Calculated properties

| crystal | space group | system | functional | density of electronic states g(E) within roughly 0.2 eV on either side of the Fermi level [states/eV per atom] |
|---|---|---|---|---|
| Nb2Al3 | C2/m | (100) surface plane, t_film = 10.4 Å | DFT-PBEsol | 0.526 |
| Ti2TaSb | P4/mmm | (110) surface plane, t_film = 4.9 Å | DFT-PBEsol | 1.426 |
| Sc4HfCu5 | P4/mmm | (101) surface plane, t_film = 9.4 Å | r2SCAN+SOC | 0.870 |
| Sc6S5 | C2/m | (110) surface plane, t_film = 10.3 Å | DFT-PBEsol | 0.721 |